First-principles data

Crystal & Symmetry & System & Theory & Remark & Result \\
\hline
amorphous SiO$_{2}$ with a surface OH concentration of 4.1 per nm² & - & reaction O-H* + O-WF5* → (O)2WF4* + HF (later ligand exchange; following O-H* + WF6 → O-WF5* + HF; the grafted W is bonded to one O of the surface), 1.45 nm² slab cell & HSE06-D3(BJ)//r2SCAN+rVV10 & r2SCAN+rVV10 missed its lab check on barriers; one patch of a glass that a learned potential made & E$_{a}$ 1.08 eV; reverse reaction barrier relative to the adsorbed product state 0.62 eV \\
4H-SiC(000$\bar{1}$) surface covered with H atoms & - & reaction SiH2Cl2(g) + H* → SiH2Cl* + HCl(g) (exchange with a surface group; the two bonds swap partners) at a surface C atom, periodic cell with a 0.98 nm² cross section & r2SCAN+rVV10 & - & TS bond length of the new Si-C bond 1.98 Å; TS bond length of the new Cl-H bond 1.74 Å; saddle-point distance R(Si···Cl) of the bond broken in the reaction 2.86 Å; saddle-point distance R(C···H) of the bond broken in the reaction 1.39 Å; lower bound on the imaginary frequency of the transition state 908 cm⁻¹ \\
single gas-phase pair of neutral Sn and Os atoms & - & lowest electronic state found, relative to the separated-atom limit & scalar-relativistic LDA & not checked against measurements & E$_{int}$ at R = 0.4 Å 8296.8 eV; E$_{int}$ at R = 0.45 Å 5745.0 eV; E$_{int}$ at R = 0.5 Å 4107.5 eV; E$_{int}$ at R = 0.6 Å 2249.1 eV; E$_{int}$ at R = 0.7 Å 1285.3 eV; E$_{int}$ at R = 0.8 Å 753.4 eV \\
In-Ga-Zn oxide (amorphous, 2:2:1 metal atomic ratio) & - & O atom (bonded to 3 In; 2.38 Å from the defect) at interstitial H (charge -1; as a hydroxyl; nearest metals Ga at 2.3 Å, In at 2.5 Å, In at 2.7 Å, In at 2.9 Å and Zn at 3.2 Å) & r2SCAN meta-GGA & not checked against measurements; a learned potential made the glass; metals trap two of the electrons, and in HSE06 such forms are almost never as stable as charge +1; without the cell's charged background, about 0.2 eV higher per unit of positive charge; with the core hole its sign may differ & O 1s BE shift (initial state only) vs. mean O BE of the defect-free film -0.53 eV; defect-induced initial-state shift in the O 1s binding energy of the same atom 0.01 eV \\
otherwise H-covered Si(110) & - & reaction CH3* + H* → CH4(g) (recombinative desorption) at two top atoms that surface each other across a trough (Si-CH3 and Ge-H), 1.25 nm² cell & r2SCAN+rVV10 & - & zero-point correction to the activation barrier (from the start of the path) -0.07 eV; zero-point correction to the reaction energy (to the separated products) 0.01 eV \\
gas-phase reaction SiH3Cl + HF → SiH2FCl + H2 & - & - & CCSD(T)//PBE0-D3(BJ) & not checked against measurements; the barrier from the reactants' complex may be much higher & enthalpy of activation at 298 K (one step, relative to separated reactants) 125.8 kJ mol⁻¹ \\
monoclinic HfO2 & P21/c & F on O's site next to a vacancy of O, charge -2, spin 1/2, on the O site with 4 Hf at a mean 2.20 Å and the O site with 3 Hf at a mean 2.08 Å, about C1 symmetry, nucleus: O with 4 Hf at 2.10 to 2.26 Å, 2.2 Å from the atom with the most spin & r2SCAN on HSE06 geometries & - & eQV_zz/h at the ¹⁷O nucleus -0.94 MHz; net spin within the atom's Voronoi cell 0.046 electrons \\
carbon & Fd$\bar{3}$m & native C interstitial (C$_{\mathrm{i}}$), charge +1, spin 1/2, about D2 symmetry, nucleus: C with 4 C at 1.50 to 1.55 Å, 3.53 Å from the atom with the most spin, mean of 4 alike & DD-PBE0 on HSE06 geometries & - & ¹³C Fermi contact term a 9.64 MHz; axial component b of the carbon-13 hyperfine tensor (A∥ = a + 2b) 1.20 MHz; net spin within the atom's Voronoi cell 0.009 electrons \\